Simulation summary

formula  space group  system  method  result
Fe2Pt3  Fdd2  (100) surface, 4.6 Å film  HSEsol  work function 5.38 eV
ruthenium platinum oxide (RuPt2O6)  P-31m  -  HLE17  density of states within about 0.4 eV of the Fermi level 0.503 states/eV per atom; spin polarisation near the Fermi level -44.22 %; largest spin moment on one atom 0.588 μB
zirconium tantalum antimonide (Zr5TaSb2)  C2/c  -  r2SCAN meta-GGA  lattice constant a 12.59 Å; lattice constant b 11.25 Å; lattice constant c 5.654 Å
RbKSb2S4  C2  Sn_Sb defect (site 2 of 2), 1-in-8 replacement  HSE06 hybrid DFT  computed widest gap near the Fermi level 1.117 eV; computed gap between filled and empty levels 1.100 eV; net spin moment of the cell 1 μB; largest spin moment on one atom 0.184 μB